First-principles data

HSE06-D3(BJ)//r2SCAN+rVV10 run on a-SiO2 (4.1 OH/nm²), reaction [C4H11O2Si]* + Ru(tmm)(CO)3 → [C4H11O2Si]Ru(tmm)(CO)2* + CO (Ru(tmm)(CO)3 = tricarbonyl(trimethylenemethane)ruthenium) at a full inhibitor layer of butyltrihydroxysilane (bound by Si(nBu)(OH)3 + H* → SiC4H11O2* + H2O; 2.8 per nm²), 1.45 nm² periodic slab model (remark: not checked against measurements; an unconfirmed saddle; one patch of a glass that a learned potential made; the slab has a lower form) finished: ΔE_TS (vs. separated reactants) = 1.06 eV, activation barrier from the adsorbed state = 1.73 eV